Simulation summary

According to DFT (r2SCAN), TiVC (space group I4̄2d) has an ε2^inter(0.5 eV) of 52, an ε2^inter(0.75 eV) of 35, an ε2^inter(1 eV) of 30, an ε2^inter(1.25 eV) of 27, an ε2^inter(1.5 eV) of 25 and an ε2^inter(2 eV) of 20.
According to DFT (r2SCAN), Hf₄NbPd₃ (space group P4/mmm) has an ε2^inter(3 eV) of 7.4 and an ε2^inter(5 eV) of 11.
According to DFT (r2SCAN), Y₂Ag₅Al₅ (space group Pmmm) has an ε2^inter(0.5 eV) of 41, an ε2^inter(0.75 eV) of 20, an ε2^inter(1 eV) of 15, an ε2^inter(1.25 eV) of 15, an ε2^inter(1.5 eV) of 16 and an ε2^inter(2 eV) of 21.
At the DFT (r2SCAN) level, Ti₅Rh₆Cu (space group Immm) shows an ε2^inter(0.5 eV) of 50, an ε2^inter(0.75 eV) of 33, an ε2^inter(1 eV) of 31, an ε2^inter(1.25 eV) of 31, an ε2^inter(1.5 eV) of 28 and an ε2^inter(2 eV) of 22.
At the DFT (r2SCAN) level, BaMg₂PtAl (space group P4/mmm) shows an ε2^inter(0.5 eV) of 15, an ε2^inter(0.75 eV) of 11, an ε2^inter(1 eV) of 15, an ε2^inter(1.25 eV) of 15, an ε2^inter(1.5 eV) of 16 and an ε2^inter(2 eV) of 18.
According to DFT (r2SCAN), LaRhGe₂ (space group Cmcm) has an ε2^inter(3 eV) of 9.8 and an ε2^inter(5 eV) of 8.9.
At the DFT (r2SCAN) level, Ti₅Ru₃ (space group P4/mmm) shows an ε2^inter(0.5 eV) of 63, an ε2^inter(0.75 eV) of 33, an ε2^inter(1 eV) of 23, an ε2^inter(1.25 eV) of 26, an ε2^inter(1.5 eV) of 29 and an ε2^inter(2 eV) of 35.
At the DFT (r2SCAN) level, Sr2RuGa2 (space group C2/m) shows an ε2^inter(3 eV) of 7.8 and an ε2^inter(5 eV) of 3.3.
According to r²SCAN+rVV10, Ba₃Pt₂As₄ (space group C2/m) has an ε2^inter(0.5 eV) of 12, an ε2^inter(0.75 eV) of 5.4, an ε2^inter(1 eV) of 6.7, an ε2^inter(1.25 eV) of 12, an ε2^inter(1.5 eV) of 16 and an ε2^inter(2 eV) of 16.
According to DFT (r2SCAN), La2MgNi4Ge3 (space group P-4m2) has an ε2^inter(3 eV) of 9.6 and an ε2^inter(5 eV) of 7.9.
According to DFT (r2SCAN), Zn₅GaAl₂ (space group Immm) has an ε2^inter(3 eV) of 5.6 and an ε2^inter(5 eV) of 1.1.
According to DFT (r2SCAN), La₂NiGa₁₀ (space group I4/mmm) has an ε2^inter(0.5 eV) of 100, an ε2^inter(0.75 eV) of 55, an ε2^inter(1 eV) of 30, an ε2^inter(1.25 eV) of 30, an ε2^inter(1.5 eV) of 33 and an ε2^inter(2 eV) of 32.